Calculated properties

Calculations on a neutral tantalum vacancy (V_Ta) (next to 7 Al, 5 Ni and 2 Ta) in monoclinic Al₆NbNi₃Ta₂ (Cm) (36-atom host supercell, chemical potentials taken from the elemental phases) with r²SCAN+SOC (remark: doubtful: it includes the strain energy of another functional's geometry) yield a defect formation energy of 1.60 eV.